Q: What does r²SCAN+rVV10 give for a vacuum-separated Hf0.5Zr0.5O2 (011) slab containing 8 cation planes and constructed from the non-centrosymmetric orthorhombic structure (space group Pca2_1) (polar axis: c, ordering: alternate Hf and Zr planes, adsorbate loading per face: 1 HF per 37 Å²) (remark: not checked against measurements; it may have no barrier to the lower form; only metastable)?
A: The separation of cation layers 7 and 8 (layer 1 at the face with positive polarization charge) is 1.575 Å.

Q: What does r²SCAN+rVV10 give for a vacuum-separated HfO2 (101) slab containing 12 cation planes and constructed from the non-centrosymmetric orthorhombic structure (space group Pca2_1) (polarized along c, with F⁻ adsorbates on the positive surface and fluorine substituted for oxygen on the negative, each at a coverage of 1 per 36 Å²) (remark: not checked against measurements)?
A: The separation of cation layers 7 and 8 (layer 1 at the face with positive polarization charge) is 1.809 Å, the separation of cation layers 8 and 9 (layer 1 at the face with positive polarization charge) is 1.824 Å, the separation of cation layers 9 and 10 (layer 1 at the face with positive polarization charge) is 1.784 Å, the separation of cation layers 10 and 11 (layer 1 at the face with positive polarization charge) is 1.918 Å and the separation of cation layers 11 and 12 (layer 1 at the face with positive polarization charge) is 1.639 Å.

Q: What does r²SCAN+rVV10 give for a free-standing (011) film of 16 cation layers cut from monoclinic (P21/c) ZrO2 (bare) (remark: not checked against measurements)?
A: The cation sublattice layer spacing L7–L8 (L1 at the surface, both faces averaged) is 1.552 Å and the cation sublattice layer spacing L8–L9 (L1 at the surface, both faces averaged) is 2.148 Å.